Calculated properties

GaAlS2 (Pnma)
functional: DFT (PBEsol)
cell volume per atom: 20.6 Å3/atom

ZrTi2N3 (P4/mmm)
functional: vdW-DF3-opt1
N(E) within ~0.4 eV of EF: 0.408 states/eV per atom

In2Ga2PAs3 (P3m1), +3.6% uniaxial strain parallel to [0001]
functional: PET-OMAD-S (machine-learned potential)
cell volume per atom: 25.3 Å3/atom

CsCdTlCl6 (P312), +1.5% biaxial strain parallel to (0001)
functional: DFT (r2SCAN)
static εr: 6.8